Formula	Case	Functional	Remark	Intrinsic barrier from the adsorbed state [eV]	Apparent activation barrier relative to the separated reactants [eV]	Backward barrier from the adsorbed product state [eV]	Overall energy barrier, desorption included (largest energy rise from any state to any later state) [eV]
Si(111) covered by 1 ML H (one per top Si atom)	etch step (*Si)3SiH + Cl2(g) → (*Si)3SiCl + HCl(g) (Cl2 replacing H), 1.15 nm² cell	rev-vdW-DF2//r2SCAN+rVV10	r2SCAN+rVV10 missed its lab check on barriers; a lower path may exist	0.35	0.10	2.81	0.35